Simulation summary

ZnS in F-43m, no. 216, fully relaxed (111)[11-2] shear deformation by DFT (r2SCAN) -> separation of the zinc–sulfur neighbours most extended by the load when sheared to 0% strain 2.335 Å, separation of the zinc–sulfur neighbours most extended by the load when sheared to 1.4% strain 2.336 Å, separation of the zinc–sulfur neighbours most extended by the load when sheared to 3.5% strain 2.339 Å, separation of the zinc–sulfur neighbours most extended by the load when sheared to 7% strain 2.343 Å, separation of the zinc–sulfur neighbours most extended by the load when sheared to 10.5% strain 2.348 Å, separation of the zinc–sulfur neighbours most extended by the load when sheared to 14% strain 2.353 Å